DFT results

| crystal | space group | functional | remark | ΔEf [eV per atom] | experiment |
|---|---|---|---|---|---|
| mercury(II) telluride (HgTe) | F-43m | optPBE-vdW | - | -0.1 | formation enthalpy -33.9 kJ/mol (298 K) |
| V3GaC2 | P6_3/mmc | PET-OMat-S (machine-learned potential) | - | -0.5 | - |
| Mg2LuBiO6 | R3 | MS0 | - | -2.4 | - |
| MnZnF4 | P-1 | DFT-HSE06 | not the ground state | -2.7 | - |
| CdGa4Sb4Se | R3m | DFT-PBEsol | - | -0.2 | - |
| PdNi2InSb | P3m1 | LAK | doubtful: it includes the strain energy of another functional's geometry | -0.1 | - |
| VIr4Ni3 | I4/mmm | DFT-PBEsol | - | -0.2 | - |
| Zn7HgSe7Te | P3m1 | PET-OMAD-S (machine-learned potential) | - | -0.6 | - |
| Sr2TeBr2 | R-3m | r2SCAN+D3(BJ) | - | -2.4 | - |
| NbMnSe5 | P2_1/m | DFT-HSE06 | not the ground state; doubtful: it includes the strain energy of another functional's geometry | -0.7 | - |
| ZrRuFeAl | F-43m | RPA@PBEsol | doubtful: it includes the strain energy of another functional's geometry | -0.5 | - |
| CdGePAs | Pc | DFT-PBEsol | - | -0.1 | - |